Formula & Symmetry & System & Method & Remark & ΔE$_{core}$ per unit dislocation length, referenced to the core configuration most stable in r2SCAN [eV/Å] \\
\hline
aluminium nitride & P6$_3$mc & pure edge threading dislocation with b = 1/3⟨11-20⟩, Burgers vector 1/3⟨11-20⟩, line along [0001], glide plane (1-100), core structure: open 10 ring, dipole array with cores 18 Å apart & HSE06 on r2SCAN geometries & the same calculation in r2SCAN missed its lab check; depends a little on where the elastic correction puts the line; microscopy shows another core structure; its two lowest structures tie in other cells; the structures' cores lie at unlike spacings & 0.165 \\
germanium & Fd$\bar{3}$m & Shockley partial of 90° character, Burgers vector 1/6⟨112⟩, line along ⟨110⟩, glide plane (111), core structure: glide set, with the single-period reconstruction, dipole array with cores 20 Å apart & HSE06 on r2SCAN geometries & the same calculation in r2SCAN missed its lab check & 0.050 \\
indium(III) nitride & P6$_3$mc & perfect screw dislocation on the (0001) basal plane, Burgers vector 1/3⟨11-20⟩, line along ⟨11-20⟩, core structure: glide set, reconstructed with a double period, dipole array with cores 17 Å apart & HSE06 on r2SCAN geometries & the same calculation in r2SCAN missed its lab check & 0.130 \\